{"formula": "Al5As2Sb3", "sg": "R3m, rhombohedral", "xc": "HISS", "computed lowest direct bandgap [eV]": 1.483, "hole effective mass (harmonic mean over directions) [m_e]": 0.245}
{"formula": "Al4SbP3", "sg": "P21, monoclinic", "xc": "r²SCAN+D3(BJ)-ATM", "formation energy per atom [eV/atom]": -0.39}
{"formula": "CaSnI4", "sg": "C2/m, monoclinic", "xc": "r²SCAN+rVV10", "hole effective mass (harmonic mean over directions) [m_e]": 0.644}
{"formula": "La2Si2O7 (lanthanum disilicate)", "sg": "C2/m, monoclinic", "xc": "vdW-DF3-opt2", "conduction-band effective mass [m_e]": 0.66}